Calculated properties

Crystal	Space group	System	Functional	Remark	Result
hexagonal CsMgBr3 (cesium magnesium bromide)	P63/mmc	same cell size and shape as CsMgCl3	GLLB-SC	-	calculated band gap E_g 7.69 eV
tetragonal Y3Zn2Si	P4/mmm	-	DFT (r2SCAN)	without LO-TO splitting	ω_max(Γ) 251 1/cm
SrAg	R-3m	-	HISS+SOC	-	density of states within about 0.2 eV of the Fermi energy 0.482 states/eV per atom; avg. Fermi velocity v_F 6.812 10⁵ m/s
cubic Hf4N	Pm-3m	[001] axis strained uniaxially by -2.25%	DFT (r2SCAN)	-	density of states within about 0.2 eV of the Fermi energy 0.852 states/eV per atom; E_strain 5.248 meV atom⁻¹; uniaxial normal stress (compression negative) -4.117 GPa
rhombohedral ordered Cd0.25Hg0.5Zn0.25S	R3m	-	r2SCAN+rVV10	-	E_form -0.57 eV/atom
rhombohedral YNiGa2	R-3m	-	DFT-PBEsol	-	bulk modulus B 100 GPa
rhombohedral Ga5Al2SbAs6	R3m	uniaxial strain ∥ [11-20]: +3%, transverse dimensions constant	DFT-PBEsol	without LO-TO splitting	ω_max(Γ) 359 1/cm
TaNbS2	P-31m	-	DFT (r2SCAN)	-	D_calc 9.090 g/cm3; mean nearest-neighbour (NN) spacing 2.516 Å; a-axis lattice constant 5.668 Å; c lattice constant 6.657 Å; mean Nb–neighbor distance (6 nearest neighbors) 2.519 Å; mean Ta–neighbor distance (6 nearest neighbors) 2.517 Å